Simulation summary

Zr₂HfScN₄ [#10] was studied in r²SCAN, where its elastic constant C46 equals 27.3 GPa.
OsLaGe₃ [#107] was studied in r²SCAN, where its elastic constant C11 equals 202 GPa, its elastic constant C12 equals 52.5 GPa, its elastic constant C13 equals 72.2 GPa, its elastic constant C33 equals 173 GPa, its elastic constant C44 equals 48.6 GPa and its elastic constant C66 equals 55.9 GPa.
Co₅Hf₄Sc [#123] was studied in r²SCAN, where its elastic constant C11 equals 261 GPa, its elastic constant C12 equals 82.9 GPa, its elastic constant C13 equals 82.5 GPa, its elastic constant C33 equals 256 GPa, its elastic constant C44 equals 78.8 GPa and its elastic constant C66 equals 81.3 GPa.
Within r²SCAN, Mg₂Ca₆O [#225] is found to have an elastic constant C11 of 35.3 GPa, an elastic constant C12 of 26.9 GPa and an elastic constant C44 of 27.7 GPa.
Al₈Ni₆Mg [#148] was studied in r²SCAN, where its elastic constant C11 equals 238 GPa, its elastic constant C12 equals 82.6 GPa, its elastic constant C13 equals 68.2 GPa, its elastic constant C33 equals 299 GPa, its elastic constant C44 equals 89.6 GPa and its elastic constant C14 equals 0.2 GPa.
Sc₄SiAsSe₂ [#10] was studied in r²SCAN, where its elastic constant C46 equals 15.3 GPa.
CuBiCaSe₃ [#11] was studied in r2SCAN+rVV10, where its elastic constant C11 equals 67.5 GPa, its elastic constant C12 equals 32.5 GPa, its elastic constant C13 equals 46.7 GPa, its elastic constant C22 equals 109 GPa, its elastic constant C23 equals 30.2 GPa and its elastic constant C33 equals 75.3 GPa.
Within r²SCAN, AgH₃C₅O₃S [#2] is found to have an elastic constant C24 of -11.6 GPa, an elastic constant C25 of 2.1 GPa, an elastic constant C26 of 2.4 GPa, an elastic constant C34 of -10.4 GPa, an elastic constant C35 of 14.1 GPa and an elastic constant C36 of 2.6 GPa.
In₃MgSc₂ [#65] was studied in r²SCAN, where its elastic constant C44 equals 49.0 GPa, its elastic constant C55 equals 58.4 GPa and its elastic constant C66 equals 42.5 GPa.
Within r²SCAN, Sc4MgAg3 [Pmmm] is found to have an elastic constant C11 of 103 GPa, an elastic constant C12 of 64.2 GPa, an elastic constant C13 of 64.4 GPa, an elastic constant C22 of 130 GPa, an elastic constant C23 of 34.1 GPa and an elastic constant C33 of 133 GPa.
Within r2SCAN+rVV10, BiSn₂Sr [#123] is found to have an elastic constant C11 of 65.1 GPa, an elastic constant C12 of 40.2 GPa, an elastic constant C13 of 37.1 GPa, an elastic constant C33 of 58.7 GPa, an elastic constant C44 of 19.8 GPa and an elastic constant C66 of 31.6 GPa.
Within r²SCAN, LiLa3GeS7 [P63] is found to have an elastic constant C11 of 106 GPa, an elastic constant C12 of 38.0 GPa, an elastic constant C13 of 47.2 GPa, an elastic constant C33 of 96.4 GPa and an elastic constant C44 of 38.7 GPa.
CuNd₃GeSe₇ [#173] was studied in r2SCAN+rVV10, where its elastic constant C11 equals 109 GPa, its elastic constant C12 equals 36.9 GPa, its elastic constant C13 equals 45.1 GPa, its elastic constant C33 equals 88.9 GPa and its elastic constant C44 equals 32.7 GPa.
Mo₂Ag₂O₇ [#2] was studied in r²SCAN, where its elastic constant C11 equals 157 GPa, its elastic constant C12 equals 55.3 GPa, its elastic constant C13 equals 68.9 GPa, its elastic constant C22 equals 57.3 GPa, its elastic constant C23 equals 49.0 GPa and its elastic constant C33 equals 101 GPa.
Within r2SCAN+rVV10, V4SiTe4 [Pbam] is found to have an elastic constant C44 of 14.2 GPa, an elastic constant C55 of 11.4 GPa and an elastic constant C66 of 14.3 GPa.
Within r²SCAN, Ti2CoGa2 [I41/amd] is found to have an elastic constant C11 of 246 GPa, an elastic constant C12 of 82.7 GPa, an elastic constant C13 of 87.7 GPa, an elastic constant C33 of 255 GPa, an elastic constant C44 of 81.6 GPa and an elastic constant C66 of 68.1 GPa.